First-principles data

[AM05] SrMg4Sc [F-43m], +2.4% uniaxial strain along [110]: volume = 27 Å³/atom
[MACE-MPA-0 (machine-learned potential)] SrCaY2Au4Zn4 [C2/m] (remark: without LO-TO splitting): top optical phonon = 161 cm-1